AlN(0001), with NH2 on three in four of the top Al atoms and NH3 on the rest, then modified (NH2 replaced by F: 1.0 per nm²), recoil ejection of AlF from the surface, single trajectory, 15.69 eV kick to the whole AlF group along the outward normal (3 Al-N surface bonds, Al 2.52 Å below the topmost atom), 1.00 nm² cell at 0 K, fragment taken as the kicked atoms with the ligands they carried, less any lost on the way
functional: r2SCAN molecular dynamics
remark: may be off, as the trajectory didn't conserve energy well
largest surface-ward force on the departing fragment: 7.70 eV/Å
height gained by the departing fragment at the maximum pull-back force: 1.20 angstrom

polar orthorhombic (Pca21) Hf0.5Zr0.5O2 with Er on 6.25% of the cation sites and compensating vacancies on 1.56% of the O sites, (111) film at -2% biaxial strain, one quasi-random Hf15Zr15Er2O63 cell, uniform polarization reversal through the tetragonal structure
functional: PBEsol
remark: the same calculation in r2SCAN+rVV10 missed its lab check; real films switch at far lower fields
Ec,int from the path's maximum slope, forward direction: 8.2 MV/cm
intrinsic Ec from the steepest slope of the path (backward): 7.8 MV/cm

monoclinic ZrO2 (P21/c), As on O's site, threefold O site, charge +5, As relaxed off the site, like an interstitial beside a vacancy, no free-carrier scattering, 1e20 defects/cm³, 300 K, relaxation-time approximation
functional: HSE06 (partly with r2SCAN force constants) + T-matrix and Boltzmann transport
remark: the same calculation in r2SCAN missed its lab check on dopants that give free carriers; the defect's scattering is probably a little low; the host's anharmonic force constants fit less well than usual
frequency below which phonons carry 50% of the heat: 2.7 THz
MFP at the 50% point of the phonon thermal conductivity accumulation function: 16 nm

the reactant complex of the gas-phase ligand exchange WH3F3 + BH3 → WH4F2 + BH2F, singlet
functional: ωB97X-D3(BJ)
length of the W–F bond that is cleaved in the reaction: 1.82 angstrom
MBO(W–F) for the bond broken during the reaction: 1.17
length of the B–H bond that is cleaved in the reaction: 1.28 angstrom
MBO(B–H) for the bond broken during the reaction: 0.66
tungsten–hydrogen distance for the bond that the reaction forms: 2.03 angstrom
MBO(W–H) for the bond formed during the reaction: 0.23

monoclinic HfO2(001) film with Ti3AlC(001) top and bottom electrodes, Hf atom (bonded to 5 O at 1.95 to 2.43 Å; 4.1 Å from the defect's centre; 2.7 Å into the monoclinic HfO2(001) from the electrode's outer plane) at a Ti vacancy (in the electrode's outer plane) in a stack
functional: r2SCAN ΔSCF
remark: atoms' shifts narrowly missed their lab check; one small model of the interface; atoms move off their sites; the stack's own moments are left out; without the defect, a final state screened by an electron from the metal, up to 1 eV under the poorly screened one; a final state screened by an electron from the metal, up to 1 eV under the poorly screened one; the frozen core made Hf's shifts 21% too large in test molecules
Hf 4f binding energy shift with respect to the same atom without the defect: 0.01 eV

interstitial O near the interface of SiO2 on the polar faces of Al0.25Ga0.75N, 0.4 Å into the amorphous SiO2 from interface 2, the N face, (000-1), of Al0.25Ga0.75N against SiO2, bonded to 1 N + 1 Si at charge +1, bonded to 1 Al + 1 Ga + 1 Si at charge -2
functional: HSE06
remark: one site in one model; not converged with the cell's size; this method missed its lab check; includes rebonding
offset ΔQ of the potential energy minima in the configuration coordinate diagram, 0/-2: 22.4 amu^½ Å

Ti-doped polar orthorhombic Hf0.5Zr0.5O2 (Pca2₁) with Ti on 12.5% of cation sites, ε_biax = -2%, (001) film, one Hf14Zr14Ti4O64 SQS, monodomain, axes: 1 long, 3 along P (P = 0 in fluorite)
functional: LDA
remark: not checked against measurements
piezoelectric coefficient e33: -0.94 C/m2
piezoelectric coefficient e31: -0.91 C/m2
piezoelectric coefficient e32: -1.78 C/m2
piezoelectric coefficient e15: -0.08 C/m2
piezoelectric coefficient e24: 1.00 C/m2

amorphous In-Ga mixed oxide with a molar In-to-Ga ratio of 1:5, O atom (bonded to 3 Ga; 1.87 Å from the defect) at an O vacancy with one H 3.2 Å away (charge -1; as H on metal; the missing O was bonded to 3 Ga; the metals nearest to the vacant site are Ga at 1.6 Å, In at 1.8 Å, Ga at 2.1 Å, Ga at 3.1 Å and Ga at 3.4 Å)
functional: r2SCAN
remark: such values missed their lab check; a learned potential made the glass; metals trap two of the electrons, and in HSE06 such forms are almost never as stable as charge +1
¹⁷O quadrupolar coupling constant C_Q: 5.60 MHz
EFG asymmetry parameter η: 0.79

MoSi2 (P6222), C40 structure, in tension along [2-1-10], other stresses relaxed
functional: RPBE
remark: treated as a metal, though r2SCAN gives it a small gap
true stress σ at a tensile strain of 15%: 27.4 GPa
true stress σ at a tensile strain of 17.5%: 27.8 GPa
true stress σ at a tensile strain of 20%: 27.5 GPa
true stress σ at a tensile strain of 22.5%: 26.3 GPa

monoclinic hafnium oxide, complex formed by a S substitutional on O and a N substitutional on O, charge state 0, total spin 1/2, O sites with CN = 4 (avg. O–Hf 2.20 Å) and CN = 3 (avg. 2.08 Å), point group ≈ C1
functional: DD-PBE0 on HSE06 geometries
remark: this charge is never the stable one
total spin-up minus spin-down population of the Hf atoms: 0.05 electrons
total spin-up minus spin-down population of the N atoms: 0.44 electrons
total spin-up minus spin-down population of the O atoms: 0.13 electrons
total spin-up minus spin-down population of the S atoms: 0.38 electrons

reaction Rh(EtCp)(chd)* → Rh(EtCp)* + chd* on Rh(211) precovered with 1.1 (EtCp) per nm², 1.78 nm² cell, chd: 1,3-cyclohexadiene
functional: harmonic transition-state theory on optB88-vdW//rev-vdW-DF2
remark: the same calculation in rev-vdW-DF2 missed its lab check on clean surfaces' barriers; an adsorbate's ring lies on the surface, and has nearly left its metal; DFT didn't follow the whole path; may be too fast, as any rise to the separated fragments isn't counted
log10 kf(200 °C) in s⁻¹: 12.0
log10 kf(300 °C) in s⁻¹: 12.4
log10 kf(400 °C) in s⁻¹: 12.6

monoclinic gallium oxide, Pd substitutional on Ga, Ga site, CN = 6 (O), d_avg = 2.00 Å, M = 1 μB (q = 0), 2 μB (q = -1)
functional: r2SCAN
remark: such barriers missed their lab check, and real ones can be far lower
classical electron trapping barrier from configuration-coordinate potential energy curves, defect charge 0 before capture: 0.07 eV
nonradiative electron capture barrier in the Marcus approximation, charge state 0 before capture: 0.06 eV

amorphous In-Ga mixed oxide with a molar In-to-Ga ratio of 1:1, O atom (bonded to 1 In and 2 Ga at 1.85 to 2.18 Å), quenched, defect-free, sample ID 7
functional: r2SCAN with semicore states
remark: such values missed their lab check; a learned potential made the glass; the sign means little, as η is near 1
¹⁷O quadrupolar coupling constant C_Q: 2.54 MHz

amorphous SiO2 surface model (OH coverage = 4.1 nm⁻²), band of the rock of CH2 bonded to two C (mixed with the skeletal bend at CH2 bonded to two C; the lower in wavenumber of 2 such; one mode per cell) at the reacting site after the step O-H* + SiMe3(NC4H8) → O-SiMe2(NC4H8)* + CH4, 1.5 nm² surface cell
functional: rev-vdW-DF2
remark: not checked against measurements; one small patch, and a learned potential made the glass; the product may have lower forms
integrated IR absorption intensity per cell, polarised along the surface normal: 0.1 km/mol

amorphous multicomponent oxide with In, Ga and Zn cations in a mole ratio of 3:1:1, O atom (of a hydroxyl; neighbours Zn at 2.05 Å (which has 5 O), In at 2.21 Å (5 O), In at 2.50 Å (7 O); H at 0.979 Å; 0.98 Å from the defect) at interstitial H (charge -1; as a hydroxyl; nearest metals Zn at 2.6 Å, In at 2.9 Å, In at 2.9 Å, Ga at 3.0 Å and In at 3.1 Å)
functional: LAK ΔSCF on r2SCAN geometries
remark: a learned potential made the glass; it may ionize in a larger cell; metals trap two of the electrons, and in HSE06 such forms are almost never as stable as charge +1; without the cell's charged background, about 0.2 eV higher per unit of positive charge
O 1s core-level binding energy shift relative to the O average in the defect-free film: 0.45 eV

gaseous Fe(cod), name: (1,5-cyclooctadiene)iron
functional: G0W0@ωB97X-D3(BJ)//ωB97X-D3(BJ)
remark: not checked against measurements; spin-contaminated
EB of occupied level 31 (numbered from the HOMO, degenerate levels grouped): 23.8 eV
EB of occupied level 32 (numbered from the HOMO, degenerate levels grouped): 25.4 eV